DFT results

Q: What does r²SCAN give for an In atom (bonded to 6 O; 2.96 Å from the defect) at an O vacancy holding two H (charge +2; as one H on metal and a hydroxyl; the missing O was bonded to 2 In, 1 Ga and 1 Zn; nearest metals In at 2.0 Å, Zn at 2.1 Å, Ga at 2.3 Å, In at 2.8 Å and Zn at 3.2 Å) in a-InGaZnO4 (remark: such values missed their lab check, which had only other elements; a learned potential made the glass)?
A: The ¹¹⁵In nuclear quadrupole coupling constant (C_Q) is -143 MHz and the quadrupolar asymmetry is 0.77.

Task: estimate the rev-vdW-DF2 result for the reaction cyclo[CCH2CH2CHCH(O)CH2CH2CH]* → cyclo[CCCH2CH2CH(O)CHCH2CH2]* + H* on Ir(211) (remark: this method missed its lab check).
Answer: barrier height from the adsorbed reactant to the transition state 0.29 eV